Compound & Symmetry & Functional & Remark & Formation energy [eV per atom] \\
\hline
BiSbSc$_2$Se$_4$Te$_2$ & Cm, monoclinic & r²SCAN-L & doubtful: it includes the strain energy of another functional's geometry & -1.01 \\
B$_3$Ru$_2$ & P6$_3$/mmc, hexagonal & SCAN+rVV10 & - & -0.35 \\
F$_6$LiNaZr & P312, trigonal & MS-PBEl & - & -3.31 \\
ordered CdS$_{0.8}$Te$_{0.2}$ & I-4m2, tetragonal & SCAN+rVV10 & doubtful: it includes the strain energy of another functional's geometry & -0.69 \\
IrSrZn$_2$ & R3m, rhombohedral & vdW-DF & doubtful: it includes the strain energy of another functional's geometry & -0.40 \\
CdPbSb$_2$ & I-42d, tetragonal & HSE06 & - & 0.00 \\
Zr3Nb3C4 & C2 & r²SCAN+D3(BJ)-ATM & - & -0.69 \\
CaO$_6$SnY$_2$ & R3, rhombohedral & MACE-MPA-0 (machine-learned potential) & - & -3.02 \\
CHfNZr & P-6m2, hexagonal & PBEsol & - & -1.31 \\
LiScTe$_2$ & P-3m1, trigonal & PBEsol & - & -1.21 \\
Ba$_3$BeN$_2$Se & P4/mmm, tetragonal & PBEsol & - & -0.92 \\
Au$_2$Rb$_2$Se$_4$Th & C2/m, monoclinic & r2SCAN & - & -1.22 \\
RbNa2H3 & Immm & r2SCAN & - & -0.26 \\
Mg4Te3S & Cm & r2SCAN & - & -1.17 \\
BeCu2GeSe4 & I-42m & MS-PBEl & doubtful: it includes the strain energy of another functional's geometry & -0.32 \\
AgCuLa$_2$Lu$_4$ & I4mm, tetragonal & HSE06 & - & -0.07 \\